Calculated properties

* 4H-metallic silver, (0001) in-plane biaxial strain of +2%: DFT-r2SCAN (remark: without LO-TO splitting) highest optical phonon frequency at Γ 168 1/cm
* trigonal LaIrBiO6 (space group P312): r2SCAN+rVV10 magnetic moment per atom 0.11 μB/atom
* triclinic Mg2Zn3CdS2Se4 (space group P1): DFT-r2SCAN atomic volume 23.7 Å^3/atom
* Ca2ThS4 (space group Cmmm): HLE17 m_e* 2.48 m_0
* tetragonal NaLuO2 (space group I4_1/amd): DFT-r2SCAN calculated band-gap energy 4.60 eV
* monoclinic Pd4AuSn (space group C2/m), +0.75% [001] uniaxial strain: DFT-HSE06 (remark: without LO-TO splitting) highest optical phonon frequency at Γ 198 1/cm
* ramsdellite titanium(IV) oxide (space group Pnma), under an applied pressure of 5 GPa: DFT-r2SCAN lowest zone-centre optic mode frequency (negative when imaginary) 85.77 1/cm
* hexagonal Mo4B2SnGe (space group P-6m2): DFT-r2SCAN bulk resistivity at room temperature 29.9 μΩ-cm
* dinickel orthosilicate spinel, (111) in-plane biaxial strain of +1.5%: DFT-PBEsol lowest zone-centre optic mode frequency (negative when imaginary) 157.4 1/cm
* tetragonal CaNi2Zn2 (space group I4/mmm): PET-OMat-S (machine-learned potential) single-crystal elastic constant C44 34.30 GPa, ν_VRH 0.354, polycrystalline longitudinal elastic wave velocity v_l 4.479 km s⁻¹, isotropic aggregate V_S 2.130 km s⁻¹, Debye temperature from elastic wave velocities 279.4 K
* rhombohedral Mg2LaNbO6 (space group R3): DFT-PBEsol (remark: without LO-TO splitting) highest optical phonon frequency at Γ 696 1/cm
* ZrTaN2 (space group P-3m1): PET-OMAD-S (machine-learned potential) single-crystal elastic constant C44 177.9 GPa, ν_VRH 0.245, polycrystalline longitudinal elastic wave velocity v_l 6.655 km s⁻¹, isotropic aggregate V_S 3.867 km s⁻¹, Debye temperature from elastic wave velocities 568.3 K